DFT (PBEsol) gives a neutral Ag vacancy in Ag [Fm-3m] (27-atom cell) a DOS within ~0.4 eV of EF of 0.250 states/eV per atom.
DFT (PBE) gives PbSnTe2 (lead tin telluride) [Pmma] a DOS within ~0.4 eV of EF of 0.125 states/eV per atom.